Simulation summary

Formula  Space group  Case  Theory  Remark  Result
CoAl<sub>4</sub>  Cmmm  -  r2SCAN  -  cell volume per atom 14.9 Å³ per atom
Zn<sub>2</sub>AuInO<sub>4</sub>  R-3m  -  r2SCAN  -  modulus of rigidity 38 GPa; tensile modulus 106 GPa
VCrGaN  P6<sub>3</sub>mc  -  r2SCAN  -  magnetic moment per atom 0.00 Bohr magnetons per atom
SrFeO(BO<sub>3</sub>)  Pnma  -  r²SCAN+U+rVV10  -  cell volume per atom 11.7 Å³ per atom
Eu<sub>3</sub>Cu<sub>2</sub>Se<sub>4</sub>  P-1  -  HSE06  -  calculated VBM–CBM gap 0.00 eV
Fe6In7GaO21  P63/m  -  r²SCAN+U  -  E(lowest collinear) − E(spin spiral) 4.4 meV per magnetic atom; twist rate of the spin spiral 272 ° per nm; spin-spiral period length 2π/q 13 Å; deviation from collinearity of the nearest mutually rotated spins in the spin spiral 90 deg
V<sub>8</sub>WGe  P2/m  -  r²SCAN, harmonic  -  lowest zone-centre optical mode frequency calculated with r2SCAN (negative if imaginary) 104 1/cm; max. phonon frequency at q = 0 (r2SCAN, without NAC) 297 1/cm; DFT (r2SCAN) frequency of the lowest-lying period-doubling lattice mode (imaginary taken as negative) 62 1/cm; r2SCAN imaginary soft-mode frequency (most negative value, 0 if none) 0 1/cm; highest lattice vibrational frequency from the r2SCAN meta-GGA 309 1/cm; average phonon frequency (r2SCAN) 208 1/cm
MnFeO(PO<sub>4</sub>)  P4<sub>1</sub>22  -  r²SCAN+U  -  magnetic moment per atom 0.00 Bohr magnetons per atom
MnS<sub>2</sub> (manganese disulfide)  Pnnm  -  r²SCAN+rVV10  -  magnetic moment per atom 1.00 Bohr magnetons per atom
Ni<sub>2</sub>Pd<sub>3</sub>  P4/nmm  -  PBEsol  -  D<sub>calc</sub> 11.16 g cm⁻³; decomposition energy ΔE<sub>d</sub> (compound minus competing phases) 16 meV per atom; DOS at E<sub>F</sub> 1.55 per eV per atom
K<sub>3</sub>RuO<sub>3</sub>  P4<sub>2</sub>/mnm  -  r2SCAN  -  modulus of rigidity 14 GPa; tensile modulus 38 GPa
Li2RuTaO6  Pc  bands: r2scan, kelvin: 600  r²SCAN+DMFT on the frontier bands at 600 K, paramagnetic  -  persistent local magnetic moment along one axis in the paramagnetic state (frontier-band DMFT) 2.9 μB
IrV<sub>2</sub>O<sub>7</sub>  I4/mcm  -  r²SCAN+rVV10  the magnetic order is undecided  site magnetic moment (max.) 0.10 μB; magnetic polarization J 0.03 T; absolute spin polarisation at the Fermi level 20 %; energy of the lowest non-ferromagnetic order relative to the ferromagnetic state 0.0 meV per magnetic atom
Sc<sub>2</sub>VTe<sub>5</sub>  C2/m  -  r²SCAN+rVV10  -  cell volume per atom 28.4 Å³ per atom
InGeSi  I4/mmm  -  r2SCAN  -  cell volume per atom 22.0 Å³ per atom
Cu<sub>3</sub>SnO<sub>4</sub>  P2<sub>1</sub>/c  -  r²SCAN+rVV10  -  calculated VBM–CBM gap 0.00 eV
RbSrNbO<sub>4</sub>  P2<sub>1</sub>2<sub>1</sub>2<sub>1</sub>  -  HSE06  -  calculated direct band gap 5.98 eV
Sr2CoSe4  Pc  -  r2SCAN  -  cell volume per atom 25.2 Å³ per atom
ZrO(SeO<sub>3</sub>)  P2<sub>1</sub>/c  ISPIN = 1  r²SCAN+rVV10  -  formation energy from the elements -2.14 eV per atom
HfMn<sub>6</sub>Ge<sub>6</sub>  P6/mmm  -  r2SCAN  -  D<sub>calc</sub> 8.59 g cm⁻³; decomposition energy ΔE<sub>d</sub> (compound minus competing phases) 6 meV per atom; atomization energy per atom 4.03 eV per atom; DOS at E<sub>F</sub> 0.25 per eV per atom
Ca2NiCoN2  P42/mnm  j: 0.6, double counting: fixed, bands: r2scan, kelvin: 600  r²SCAN+DMFT at 600 K with J = 0.6 eV and a fixed double counting, paramagnetic  -  band gap of the paramagnetic state from DMFT 0.0 eV; maximum persistent local magnetic moment along one axis in the paramagnetic state (DMFT) 0.70 μB
Cu<sub>2</sub>SiO<sub>4</sub>  I-42m  -  r²SCAN+U  -  D<sub>calc</sub> 4.52 g cm⁻³; decomposition energy ΔE<sub>d</sub> (compound minus competing phases) 96 meV per atom
NaSc8Ga3O16  R3m  -  the learned potential PET-MAD, at its own relaxed structure and not DFT's  -  volume after relaxation with a machine learning potential 13.13 Å³ per atom; MLIP formation energy (MLIP-relaxed structures) -3.231 eV per atom; formation energy with respect to competing phases, with relaxations and energies from the same ML interatomic potential 83 meV per atom
AuGaHfO<sub>3</sub>  P2<sub>1</sub>/c  -  r2SCAN  -  cell volume per atom 13.4 Å³ per atom